{"formula": "Sr3As4", "sg": "Fdd2", "xc": "the study of doping limits (r²SCAN+rVV10, against HSE06's band edges)", "n-type doping limit below the conduction-band bottom [eV]": -0.53, "p-type doping limit above the valence-band top [eV]": -0.37}